Calculated properties

the reaction RuH2* → RuH* + H* on Ru(0001) by harmonic transition-state theory on r2SCAN+rVV10//rev-vdW-DF2 (remark: the same calculation in rev-vdW-DF2 missed its lab check on barriers) => log10(kf/s⁻¹) at 200 °C 11.9, log10(kf/s⁻¹) at 300 °C 12.1, log10(kf/s⁻¹) at 400 °C 12.2, log10 of the reverse rate constant in s⁻¹ at 300 °C, per site at unit coverages 11.1
*CH2CC → *CHCC + *H on CoSi2(111) (Si-terminated) by harmonic transition-state theory on r2SCAN+rVV10//rev-vdW-DF2 (remark: the same calculation in rev-vdW-DF2 missed its lab check on barriers) => log10(kf/s⁻¹) at 200 °C 2.9, log10(kf/s⁻¹) at 300 °C 4.7, log10(kf/s⁻¹) at 400 °C 5.9, log10 of the reverse rate constant in s⁻¹ at 300 °C, per site at unit coverages 6.6
reaction cyclo[CH2CH2CH2CHCHCH]* → chd* + H* on Al-terminated γ-TiAl(110), chd: 1,3-cyclohexadiene by harmonic transition-state theory on rev-vdW-DF2 (remark: this method missed its lab check on barriers) => log10(kf/s⁻¹) at 200 °C 4.0, log10(kf/s⁻¹) at 300 °C 5.6, log10(kf/s⁻¹) at 400 °C 6.8, log10 of the reverse rate constant in s⁻¹ at 300 °C, per site at unit coverages 5.5
reaction Mo(CO)6* → Mo(CO)5* + CO* on Si-terminated tetragonal MoSi2(112) precovered with 15.7 Si per nm², slab cell with a surface area of 1.65 nm² by harmonic transition-state theory on RPBE//rev-vdW-DF2 (remark: the surface itself rearranges; the layer rearranges into a lower form than its reference; the barrier may be far too high, as the path may not begin at the reactant's lowest pose; the search may have missed a lower arrangement of the layer; the layer is metastable; the barrier may be far too high, as the top wasn't joined to the reactant; no saddle, as the path falls straight to the products) => log10(kf/s⁻¹) at 200 °C 2.5, log10(kf/s⁻¹) at 300 °C 4.2, log10(kf/s⁻¹) at 400 °C 5.3, log10 of the reverse rate constant in s⁻¹ at 300 °C, per site at unit coverages 7.4
bond-breaking step that turns adsorbed Al(CH3)F into adsorbed Al(CH3) plus fluorine adatom on Al/Co-terminated CoAl(110) by harmonic transition-state theory on optB88-vdW//rev-vdW-DF2 (remark: the same calculation in rev-vdW-DF2 missed its lab check on barriers) => log10(kf/s⁻¹) at 200 °C 6.4, log10(kf/s⁻¹) at 300 °C 7.5, log10(kf/s⁻¹) at 400 °C 8.3, log10 of the reverse rate constant in s⁻¹ at 300 °C, per site at unit coverages 12.1
elementary step MoF6* + H* ⟶ MoF5* + HF* on H-precovered Mo(110) at 5.3 H per nm², slab cell with a surface area of 1.12 nm² by harmonic transition-state theory on r2SCAN+rVV10//rev-vdW-DF2 (remark: the same calculation in rev-vdW-DF2 missed its lab check on clean surfaces' barriers; only an estimate, as no saddle converged; may be too fast, as any rise to the separated fragments isn't counted; further bonds break past the saddle) => log10(kf/s⁻¹) at 200 °C, per site at unit coverages 3.7, log10(kf/s⁻¹) at 300 °C, per site at unit coverages 5.4, log10(kf/s⁻¹) at 400 °C, per site at unit coverages 6.6
reaction Al(C2H5)2(EtCp)* → Al(C2H5)(EtCp)* + C2H5* on Al-terminated RuAl(100) by harmonic transition-state theory on RPBE//rev-vdW-DF2 => log10(kf/s⁻¹) at 200 °C 8.6, log10(kf/s⁻¹) at 300 °C 9.5, log10(kf/s⁻¹) at 400 °C 10.1, log10 of the reverse rate constant in s⁻¹ at 300 °C, per site at unit coverages 6.9, log10 of the fraction of gas-phase collisions with the surface that lead to reaction at 300 °C -11.6
Al(N(CH3)2)2F(ad) → Al(N(CH3)2)2(ad) + F(ad) on Al3Ti(110) (Al-terminated) by harmonic transition-state theory on rev-vdW-DF2 (remark: this method missed its lab check on barriers) => log10(kf/s⁻¹) at 200 °C 7.0, log10(kf/s⁻¹) at 300 °C 8.1, log10(kf/s⁻¹) at 400 °C 8.9, log10 of the reverse rate constant in s⁻¹ at 300 °C, per site at unit coverages 11.4, log10 of the fraction of gas-phase collisions with the surface that lead to reaction at 300 °C 0.0
surface reaction Al(N(CH3)2)_ads → Al_ads + N(CH3)2_ads on Al/Sc-terminated Al3Sc(111) by harmonic transition-state theory on rev-vdW-DF2 (remark: this method missed its lab check on barriers) => log10(kf/s⁻¹) at 200 °C 7.4, log10(kf/s⁻¹) at 300 °C 8.3, log10(kf/s⁻¹) at 400 °C 8.9, log10 of the reverse rate constant in s⁻¹ at 300 °C, per site at unit coverages 9.4
AlH_ads → Al_ads + H_ads on the (0001) surface of cobalt by harmonic transition-state theory on optB88-vdW//rev-vdW-DF2 (remark: the same calculation in rev-vdW-DF2 missed its lab check on barriers; the saddle is mainly another motion than the bond's breaking) => log10(kf/s⁻¹) at 200 °C 5.9, log10(kf/s⁻¹) at 300 °C 7.1, log10(kf/s⁻¹) at 400 °C 7.9, log10 of the reverse rate constant in s⁻¹ at 300 °C, per site at unit coverages 7.1
CH3CH2CH(ads) → CH3CH2C(ads) + H(ads) on NiSi(010) (Ni/Si termination, b < a < c) by harmonic transition-state theory on rev-vdW-DF2 (remark: this method missed its lab check on barriers) => log10(kf/s⁻¹) at 200 °C 5.3, log10(kf/s⁻¹) at 300 °C 6.7, log10(kf/s⁻¹) at 400 °C 7.6, log10 of the reverse rate constant in s⁻¹ at 300 °C, per site at unit coverages 7.9
step MoO(OH)Br2* + H* → MoOBr2* + H2O* on Mo3Si(110) with Si termination by harmonic transition-state theory on RPBE//rev-vdW-DF2 => log10(kf/s⁻¹) at 200 °C, per site at unit coverages 0.2, log10(kf/s⁻¹) at 300 °C, per site at unit coverages 2.6, log10(kf/s⁻¹) at 400 °C, per site at unit coverages 4.3, log10 of the reverse rate constant in s⁻¹ at 300 °C, per site at unit coverages 2.4